Calculated properties

bare TiN(100), N atom (bonded to 2 C and Si, and to Ti of the surface; one of 2 alike) of intact adsorbed SiMe2(NMe2)2, coverage 0.86 per nm² by r²SCAN ΔSCF on r²SCAN+rVV10 geometries (remark: its lab check passed, but had no case like this) -> initial-state part of the N 1s shift (relative to the substrate's own line) 1.94 eV